DFT results

LAK on r2SCAN geometries predicts that an O atom (bonded to 2 In and 2 Zn; 2.61 Å from the defect) at interstitial H (charge -1; as H on metal; nearest metals Zn at 1.6 Å, In at 2.2 Å, Zn at 2.4 Å, In at 3.1 Å and Zn at 3.1 Å) in amorphous In-Zn mixed oxide with a molar In-to-Zn ratio of 1:2 (remark: such values missed their lab check; a learned potential made the glass; usually not the lowest form at this charge) has a ¹⁷O C_Q of -2.91 MHz.

DFT (r2SCAN) gives an O atom (bonded to 2 Ga and 1 Zn; 3.15 Å from the defect) at interstitial H (charge -1; as a hydroxyl; nearest metals Ga at 2.2 Å, Zn at 2.5 Å, Ga at 2.5 Å, Ga at 2.7 Å and Ga at 3.1 Å) in amorphous Ga-Zn mixed oxide with a molar Ga-to-Zn ratio of 5:1 (remark: such values missed their lab check; a learned potential made the glass; metals trap two of the electrons; includes a lasting rearrangement of the glass) a ¹⁷O C_Q of 4.91 MHz and an asymmetry parameter η of the electric field gradient tensor of 0.54.

HSE06 on r2SCAN geometries predicts that an O atom (bonded to 3 In; 2.98 Å from the defect) at interstitial H (charge -1; as a hydroxyl; nearest metals In at 2.5 Å, In at 2.5 Å, In at 2.5 Å, Ga at 2.9 Å and Ga at 3.1 Å) in amorphous In-Ga mixed oxide with a molar In-to-Ga ratio of 1:2 (remark: such values missed their lab check; a learned potential made the glass; metals trap two of the electrons, and in HSE06 such forms are almost never as stable as charge +1; includes a lasting rearrangement of the glass) has a ¹⁷O C_Q of 5.32 MHz.

DFT (r2SCAN) predicts that an O atom (of a hydroxyl; neighbours Ga at 1.86 Å (which has 5 O), Zn at 1.94 Å (4 O); H at 0.983 Å; 0.98 Å from the defect) at interstitial H (charge -1; as a hydroxyl; nearest metals Zn at 2.4 Å, Ga at 2.5 Å, Ga at 2.6 Å, Zn at 2.7 Å and Ga at 3.0 Å) in amorphous Ga-Zn mixed oxide with a molar Ga-to-Zn ratio of 1:1 (remark: such values missed their lab check; a learned potential made the glass; metals trap two of the electrons; includes a lasting rearrangement of the glass; the sign means little, as η is near 1) has a ¹⁷O C_Q of 5.80 MHz and an asymmetry parameter η of the electric field gradient tensor of 0.87.

LAK on r2SCAN geometries predicts that an O atom (bonded to 2 In and 2 Zn; 2.79 Å from the defect) at an O vacancy (charge +2; the missing O was bonded to 2 Ga and 2 Zn; nearest metals Ga at 1.9 Å, Zn at 2.4 Å, Ga at 2.4 Å, Zn at 2.5 Å and Zn at 3.6 Å) in amorphous In-Ga-Zn oxide (In:Ga:Zn = 2:1:3) (remark: such values missed their lab check; a learned potential made the glass; includes a lasting rearrangement of the glass; the sign means little, as η is near 1) has a ¹⁷O C_Q of -1.48 MHz.

LAK on r2SCAN geometries predicts that an O atom (bonded to 3 In; 3.71 Å from the defect) at an O vacancy (charge 0; the missing O was bonded to 2 In, 1 Ga and 1 Zn; nearest metals Zn at 1.5 Å, Ga at 1.7 Å, In at 2.2 Å, In at 2.7 Å and In at 3.2 Å) in amorphous mixed oxide of indium, gallium and zinc in the atomic proportions 3:2:1 (remark: such values missed their lab check; a learned potential made the glass) has a ¹⁷O C_Q of 4.77 MHz.

LAK on r2SCAN geometries gives an O atom (bonded to 2 Ga and 1 Zn; to 1 In, 1 Ga and 1 Zn without the defect; 2.47 Å from the defect) at an O vacancy with one H 3.0 Å away (charge -1; as H on metal; the missing O was bonded to 1 In, 1 Ga and 1 Zn; the metals nearest to the vacant site are Zn at 1.6 Å, In at 2.0 Å, Ga at 2.5 Å, Zn at 3.1 Å and Zn at 3.5 Å) in amorphous InGaZnO4 cooled from the melt at 270 K/ps (remark: such values missed their lab check; a learned potential made the glass; it may ionize in a larger cell; metals trap two of the electrons, and in HSE06 such forms are almost never as stable as charge +1; includes a lasting rearrangement of the glass) a ¹⁷O C_Q of 4.86 MHz.

LAK on r2SCAN geometries predicts that an O atom (bonded to 1 In, 1 Ga and 1 Zn; 3.41 Å from the defect) at interstitial H (charge -1; as a hydroxyl; nearest metals Zn at 2.4 Å, Ga at 2.5 Å, In at 2.6 Å, Zn at 2.7 Å and Zn at 2.7 Å) in amorphous mixed oxide of indium, gallium and zinc in the atomic proportions 1:4:1 (remark: such values missed their lab check; a learned potential made the glass; it may ionize in a larger cell; metals trap two of the electrons, and in HSE06 such forms are almost never as stable as charge +1) has a ¹⁷O C_Q of 4.42 MHz.

HSE06 on r2SCAN geometries gives an O atom (bonded to 4 In; 3.70 Å from the defect) at an O vacancy holding two H (charge +2; as one H on metal and a hydroxyl; the missing O was bonded to 2 In and 1 Ga; nearest metals Ga at 1.9 Å, In at 2.2 Å, In at 2.2 Å, In at 3.4 Å and In at 3.7 Å) in amorphous In-Ga mixed oxide with a molar In-to-Ga ratio of 2:1 (remark: such values missed their lab check; a learned potential made the glass) a ¹⁷O C_Q of 2.78 MHz.

DFT (r2SCAN) gives an O atom (bonded to 2 In and 1 Zn; to 3 In and 1 Zn without the defect; 2.42 Å from the defect) at an O vacancy (charge +2; the missing O was bonded to 3 In and 1 Zn; nearest metals In at 2.0 Å, Zn at 2.2 Å, In at 2.4 Å, In at 2.5 Å and In at 3.5 Å) in amorphous In-Zn mixed oxide with a molar In-to-Zn ratio of 1:1 (remark: such values missed their lab check; a learned potential made the glass) a ¹⁷O C_Q of 4.36 MHz and an asymmetry parameter η of the electric field gradient tensor of 0.51.

LAK on r2SCAN geometries gives an O atom (bonded to 3 In; 2.56 Å from the defect) at interstitial H (charge -1; as H on metal; nearest metals In at 1.8 Å, In at 1.9 Å, Ga at 2.8 Å, In at 3.1 Å and In at 3.4 Å) in amorphous In-Ga mixed oxide with a molar In-to-Ga ratio of 3:1 (remark: such values missed their lab check; a learned potential made the glass; usually not the lowest form at this charge) a ¹⁷O C_Q of 2.84 MHz.

HSE06 on r2SCAN geometries gives an O atom (bonded to 3 In; 3.98 Å from the defect) at interstitial H (charge -1; as H on metal; nearest metals Zn at 1.6 Å, Zn at 1.7 Å, In at 2.9 Å, In at 2.9 Å and Zn at 3.0 Å) in amorphous In-Ga-Zn oxide (In:Ga:Zn = 1:1:4) (remark: such values missed their lab check; a learned potential made the glass; usually not the lowest form at this charge) a ¹⁷O C_Q of 4.23 MHz.

HSE06 on r2SCAN geometries gives an O atom (bonded to 1 In, 1 Ga and 1 Zn; 2.97 Å from the defect) at an O vacancy holding one H (charge -1; as H on metal; the missing O was bonded to 4 In; nearest metals In at 2.2 Å, In at 2.3 Å, In at 2.5 Å, In at 2.6 Å and Ga at 3.5 Å) in amorphous mixed oxide of indium, gallium and zinc in the atomic proportions 3:1:1 (remark: such values missed their lab check; a learned potential made the glass; it may ionize in a larger cell; metals trap two of the electrons, and in HSE06 such forms are almost never as stable as charge +1) a ¹⁷O C_Q of 6.44 MHz.

HSE06 on r2SCAN geometries gives an O atom (bonded to 3 In and 1 Zn; 3.48 Å from the defect) at an O vacancy with one H 2.1 Å away (charge -1; as H on metal; the missing O was bonded to 2 In and 1 Ga; the metals nearest to the vacant site are Ga at 1.5 Å, In at 1.7 Å, In at 2.3 Å, Ga at 3.8 Å and In at 3.9 Å) in amorphous mixed oxide of indium, gallium and zinc in the atomic proportions 2:1:1 (remark: such values missed their lab check; a learned potential made the glass; metals trap two of the electrons, and in HSE06 such forms are almost never as stable as charge +1) a ¹⁷O C_Q of -2.24 MHz.

HSE06 on r2SCAN geometries predicts that an O atom (bonded to 1 Ga and 2 Zn; 3.21 Å from the defect) at interstitial H (charge -1; as a hydroxyl; nearest metals Ga at 2.2 Å, Ga at 2.5 Å, Zn at 2.6 Å, Zn at 2.6 Å and Zn at 2.9 Å) in amorphous Ga-Zn oxide (Ga:Zn = 1:5) (remark: such values missed their lab check; a learned potential made the glass; it may ionize in a larger cell; metals trap two of the electrons, and in HSE06 such forms are almost never as stable as charge +1) has a ¹⁷O C_Q of 3.75 MHz.

DFT (r2SCAN) predicts that an O atom (bonded to 4 In; 3.88 Å from the defect) at an O vacancy holding two H (charge 0; as two H on metals; the missing O was bonded to 3 In and 1 Zn; nearest metals In at 2.0 Å, In at 2.1 Å, In at 2.4 Å, Zn at 2.7 Å and In at 3.3 Å) in amorphous In-Zn oxide (In:Zn = 2:1) (remark: such values missed their lab check; a learned potential made the glass; the sign means little, as η is near 1) has a ¹⁷O C_Q of -1.26 MHz and an asymmetry parameter η of the electric field gradient tensor of 0.98.

DFT (r2SCAN) predicts that an O atom (neighbours Ga at 1.80 Å (which has 4 O), Ga at 1.84 Å (3 O); 3.26 Å from the defect) at an O vacancy holding one H (charge -1; as H on metal; the missing O was bonded to 1 In and 2 Ga; nearest metals Ga at 1.8 Å, In at 2.1 Å, Ga at 2.1 Å, Ga at 3.4 Å and Ga at 3.6 Å) in amorphous In-Ga oxide (In:Ga = 1:5) (remark: such values missed their lab check; a learned potential made the glass; metals trap two of the electrons, and in HSE06 such forms are almost never as stable as charge +1) has a ¹⁷O C_Q of 4.27 MHz and an asymmetry parameter η of the electric field gradient tensor of 0.71.

DFT (r2SCAN) gives an O atom (bonded to 2 In and 1 Ga; 2.56 Å from the defect) at an O vacancy holding one H (charge +1; as H on metal; the missing O was bonded to 2 In, 1 Ga and 1 Zn; nearest metals Ga at 2.1 Å, In at 2.2 Å, Zn at 2.3 Å, In at 2.9 Å and Ga at 3.5 Å) in amorphous mixed oxide of indium, gallium and zinc in the atomic proportions 2:3:1 (remark: such values missed their lab check; a learned potential made the glass) a ¹⁷O C_Q of -3.05 MHz and an asymmetry parameter η of the electric field gradient tensor of 0.66.

LAK on r2SCAN geometries gives an O atom (bonded to 2 Ga; 3.00 Å from the defect) at interstitial H (charge +1; as a hydroxyl; nearest metals Ga at 2.4 Å, Ga at 2.5 Å, Ga at 2.7 Å, Ga at 3.0 Å and Ga at 3.5 Å) in amorphous Ga2O3 (remark: such values missed their lab check; a learned potential made the glass; includes a lasting rearrangement of the glass) a ¹⁷O C_Q of -5.46 MHz.

LAK on r2SCAN geometries gives an O atom (bonded to 2 In and 2 Zn; 3.07 Å from the defect) at an O vacancy with one H 3.7 Å away (charge +1; as H on metal; the missing O was bonded to 3 In and 1 Zn; the metals nearest to the vacant site are Zn at 1.6 Å, In at 2.1 Å, In at 2.6 Å, Zn at 3.0 Å and In at 3.0 Å) in amorphous mixed oxide of indium, gallium and zinc in the atomic proportions 5:1:3 (remark: such values missed their lab check; a learned potential made the glass) a ¹⁷O C_Q of -2.47 MHz.

HSE06 on r2SCAN geometries predicts that an O atom (bonded to 2 In and 2 Zn; 2.57 Å from the defect) at interstitial H (charge +1; as a hydroxyl; nearest metals In at 2.4 Å, Zn at 2.5 Å, In at 2.6 Å, In at 2.7 Å and In at 3.0 Å) in amorphous mixed oxide of indium, gallium and zinc in the atomic proportions 5:1:6 (remark: such values missed their lab check; a learned potential made the glass) has a ¹⁷O C_Q of -3.16 MHz.

LAK on r2SCAN geometries predicts that an O atom (bonded to 2 Ga and 1 Zn; 3.48 Å from the defect) at interstitial H (charge +1; as a hydroxyl; nearest metals Zn at 2.4 Å, Zn at 2.5 Å, Zn at 2.6 Å, Zn at 3.2 Å and Zn at 3.2 Å) in amorphous Ga-Zn mixed oxide with a molar Ga-to-Zn ratio of 1:2 (remark: such values missed their lab check; a learned potential made the glass) has a ¹⁷O C_Q of 4.94 MHz.

LAK on r2SCAN geometries gives an O atom (bonded to 2 In, 1 Ga and 1 Zn at 1.93 to 2.20 Å) in amorphous mixed oxide of indium, gallium and zinc in the atomic proportions 1:3:2 (melt-quench model no. 8, without defects) (remark: such values missed their lab check; a learned potential made the glass) a ¹⁷O C_Q of 2.43 MHz.

LAK on r2SCAN geometries predicts that an O atom (bonded to 3 In and 1 Ga at 1.88 to 2.56 Å) in amorphous In-Ga mixed oxide with a molar In-to-Ga ratio of 1:1 (melt-quench model no. 7, without defects) (remark: such values missed their lab check; a learned potential made the glass) has a ¹⁷O C_Q of 3.54 MHz.

LAK on r2SCAN geometries predicts that an O atom (bonded to 3 In and 1 Zn; 3.24 Å from the defect) at an O vacancy holding two H (charge +2; as one H on metal and a hydroxyl; the missing O was bonded to 3 In; nearest metals In at 2.0 Å, In at 2.3 Å, In at 2.7 Å, Zn at 2.8 Å and In at 3.5 Å) in amorphous In-Zn mixed oxide with a molar In-to-Zn ratio of 5:1 (remark: such values missed their lab check; a learned potential made the glass) has a ¹⁷O C_Q of -2.46 MHz.